DFT results

Compound  Symmetry  System  measured  Theory  Remark  Highest zone-center phonon frequency [cm-1]
ordered In0.5Ga0.25Al0.25P  Cm  -  -  r2SCAN  without LO-TO splitting  425
YTaN2O  Pmc21  -  -  PBEsol  without LO-TO splitting  917
PdPbF6  R-3  -2% biaxial strain in the (0001) plane  -  PET-MAD-S 1.6+D3(BJ) (machine-learned potential)  without LO-TO splitting  566
Ta5W  Cmmm  -  -  PBEsol  without LO-TO splitting  181
NiIn2  I4/mcm  -  -  PBEsol  without LO-TO splitting  207
Zr2Ti3VO2  Imm2  -2.4% uniaxial strain along [010]  -  r2SCAN  without LO-TO splitting  544
2H-VSe2  P63/mmc  -  -  rVV10  without LO-TO splitting  319
Sr3S2Se  P-3m1  -  -  PBEsol  without LO-TO splitting  254
Ge2Si3C3  P3m1  +4.5% shear strain between [11-20] and [1-100]  -  PBEsol  without LO-TO splitting  804
CoCuAg8  Cmmm  on the lattice of CoCuPt8  -  PBEsol  without LO-TO splitting  249
NbTi2AlB  P4/mmm  on the lattice of HfTi2AlB  -  HSEsol  without LO-TO splitting  731
Ru2N  R-3m  at 8 GPa  -  PET-OMat-S (machine-learned potential)  without LO-TO splitting  410
Be4Si3CN8  C2  -1.2% uniaxial strain along [001]  -  PBEsol  without LO-TO splitting  1034
enargite (Cu3AsS4)  -  +0.5% biaxial strain in the (100) plane  -  MACE-MPA-0 (machine-learned potential)  without LO-TO splitting  292
RbInO2  R3m  -  -  r2SCAN  without LO-TO splitting  480
Cs2CaMgBi2  P-4m2  -  -  PBEsol  without LO-TO splitting  201
LaPdZn2Al  Imm2  -  -  PBEsol  without LO-TO splitting  271
Nb2MoPt  Fm-3m  -  -  PBEsol  without LO-TO splitting  207
CuAuZnSiSe4  I-4  -  -  r2SCAN  without LO-TO splitting  376
Ca2SnTe3  P-3m1  -  -  PBEsol  without LO-TO splitting  214
Na2PbCl4  Cmmm  -  -  r2SCAN  without LO-TO splitting  200
AgCuAsO4  I-4  -  -  SevenNet-0 (machine-learned potential)  doubtful: the result may have an error that comes from the set-up or the analysis; without LO-TO splitting  690
TaVIn  Imma  -  -  PBEsol  without LO-TO splitting  379
SiGe2  Imm2  -  -  MACE-MPA-0 (machine-learned potential)  without LO-TO splitting  337
SrRhGa  P4/nmm  +1.5% biaxial strain in the (001) plane, other dimensions held  -  HISS  without LO-TO splitting  227
Ba2RuRhGe2  P-4m2  -  -  vdW-DF-C09  without LO-TO splitting  239
B3 aluminum phosphide  -  +1% uniaxial strain along [110]  unstrained AlP (zincblende, F-43m): zone-centre TO phonon = 54.5 meV  r2SCAN  without LO-TO splitting  440
B19 MoRh  -  +4.5% shear strain between [100] and [001]  -  PET-MAD-S 1.6 (machine-learned potential)  without LO-TO splitting  226
ordered SnS0.2Se0.8  I4/mmm  -  -  PBEsol  without LO-TO splitting  173
Sc2TiSiC  P4/mmm  on the lattice of Sc2TiGaC  -  r2SCAN  without LO-TO splitting  607
Ca2Rh3Sb  R-3m  -  -  HSE06  without LO-TO splitting  270
YTiPO  P4/nmm  -  -  SevenNet-l3i5 (machine-learned potential)  without LO-TO splitting  494